crystal, space group, case, functional, remark, result
gallium aluminum arsenide Ga₂AlAs₃, P3m1, "(112̄0) facet, 4.1 Å film", PET-MAD-S 1.6 (machine-learned potential), -, E_surf 0.60 J m-2
HfZrO4, P21, "(100) surface, 10.2 Å film", DFT (PBE), -, EA 3.72 eV
ordered PbS₀.₇₅Se₀.₂₅, Pmmm, -, SevenNet-0 (machine-learned potential), -, incompressibility 48 GPa
yttrium scandium nitride YSc₂N₃, I4/mmm, -, SevenNet-l3i5 (machine-learned potential), -, formation enthalpy -1.81 eV/atom
Nb-W compound NbW, Cmme, "(001) facet, 9.2 Å film", MACE-MPA-0 (machine-learned potential), -, E_surf 2.43 J m-2
Pt-Pd-Al-Zn compound Pt₂Pd₂AlZn₃, Fmm2, -, DFT (PBEsol), -, formation enthalpy -0.68 eV/atom
Al2SeS, P-6m2, "P substituting for Se, 1 in 18", revTPSS, -, net magnetic moment of the simulation cell (spin only) 1 μ_B; largest atomic spin magnetic moment 0.178 μ_B
Ni-Sn compound Ni₃Sn₄, C2/m, "(110) facet, 11.6 Å film", optB88-vdW, -, E_vac − E_F 4.38 eV
(101̄0) wurtzite aluminium nitride surface, P6₃mc, 5.4 Å film, PET-OMat-S (machine-learned potential), -, E_surf 1.98 J m-2
hafnium titanium niobium nitride Hf₂Ti₂NbN₅, R3m, -, r2SCAN meta-GGA, -, density of states within about 0.4 eV of the Fermi energy 0.365 states/eV per atom
(001) rutile hafnium(IV) oxide surface, P4₂/mnm, 14.6 Å film, vdW-DF-C09, doubtful: it includes the strain energy of another functional's geometry, E_surf 2.22 J m-2
platinum cobalt silicide Pt₃CoSi₄, Cm, -, r2SCAN meta-GGA, -, average volume per atom 14.1 Å³/atom